r2SCAN-D4//rev-vdW-DF2 predicts that the sublimation 1/2 Rh2(C5HF6N2)4(MeCN)2(s) → RhC12F12H5N5(g) (C5HF6N2 has SMILES FC(F)(F)c1cc(C(F)(F)F)[n-]n1) (molecular solid crystallizing in P-1, primitive cell containing 1 formula unit) (remark: the same calculation in rev-vdW-DF2 missed its lab check on differences between like compounds) has a static sublimation energy without vibrational contributions of 361.0 kJ/mol and a ΔH_sub(298 K) estimated as ΔE_static − 2RT of 356.0 kJ/mol.